Simulation summary

We ran PBE+D3(BJ) on La2AlGaO6 (R-3) (remark: doubtful: it includes the strain energy of another functional's geometry) and found that its ΔH_mix relative to LaGaO3 (R-3c) and LaAlO3 (R-3c) is 4.325 meV per atom.
When rhombohedral Al3GaLa4O12 (R-3) is calculated with DFT (PBEsol), the ΔH_mix relative to LaGaO3 (R-3c) and LaAlO3 (R-3c) is 3.884 meV per atom.